Calculated properties

Compound & Space group & System & Theory & Remark & Result & experiment \\
\hline
cadmium(II) sulfide & P4$_{2}$/mnm, tetragonal & -3.6% strain along [110], no Poisson relaxation & PBEsol & doubtful & one-third of the trace of the high-frequency dielectric tensor 5.935; zero-frequency electronic refractive index (directional average) 2.436 & unstrained CdS (P63mc): electronic permittivity = 5.24; unstrained CdS (greenockite, P63mc): refractive index = 2.506 (at 589 nm) \\
Ag$_{2}$CdGeSe$_{2}$Te$_{2}$ & C2, monoclinic & uniaxial [010] strain of +0.5% & r2SCAN & - & lattice parameter a 13.74 Å; length of lattice vector b 6.163 Å; cell length c 6.094 Å; mass density 5.788 g cm⁻³; average distance from each atom to its closest neighbor 2.549 Å; distance from tellurium to the closest atom in its first coordination shell 2.617 Å & - \\
LuBrI$_{2}$ & P2$_{1}$/m, monoclinic & - & r²SCAN+D3(BJ) & without LO-TO splitting & highest optical phonon frequency at Γ 164 cm-1 & - \\
Hf$_{2}$Mn$_{3}$Ga & R-3m, rhombohedral & - & HSE06 & - & compression modulus 179 GPa & - \\
Hf4AlSiC2 & P-6m2 & - & PBEsol & - & volume 16 Å³ per atom & - \\
Mn$_{2}$SiMoC$_{4}$ & P3m1, trigonal & - & PBEsol & - & lowest zone-center optical phonon frequency (negative if imaginary) 61.73 cm-1 & - \\
Sr$_{3}$CuAg$_{2}$As$_{3}$ & R32, rhombohedral & biaxially strained by -2% in the (10-10) plane & PET-OMAD-S (machine-learned potential) & - & ΔE vs. the undeformed cell 7.096 meV per atom; average of the two in-plane principal stresses (tension taken as positive) -2.462 GPa & - \\
SrCa$_{2}$Cd$_{3}$O$_{6}$ & C2/m, monoclinic & - & MACE-MPA-0+D3(BJ) (machine-learned potential) & - & formation enthalpy -2.2 eV/atom & - \\